First-principles data

a free-standing (001) film of 6 cation layers cut from monoclinic (P21/c) HfO2, 2×1 cell, bare, doped with 2 Y for Hf and 1 O vacancy per 53 Å² cell, dopants in the middle layers
functional: r²SCAN+rVV10
remark: not checked against measurements; the doped film is only metastable
solution energy (taking up bixbyite Y2O3 and giving off monoclinic HfO2): 0.852 eV per Y
magnitude of the change on doping in the vacuum-level step: 0.15 eV

a free-standing (10-10) film of 8 cation layers cut from α (corundum, R-3c) Al2O3, indexed on a 4.8 × 4.8 × 13.0 Å cell, 2×1 cell, bare, doped with 1 Y for Al per 123 Å² cell, dopants in the middle layers
functional: r²SCAN+rVV10
remark: not checked against measurements
solution energy (taking up bixbyite Y2O3 and giving off corundum): 1.608 eV per Y
magnitude of the change on doping in the vacuum-level step: 0.03 eV